{"formula": "Ag₂P₅Rb₁₃", "sg": "Cmcm", "xc": "r²SCAN+rVV10", "density [g/cm³]": 3.36, "energy above competing phases [meV/atom]": 0, "cohesive energy [eV/atom]": 2.09}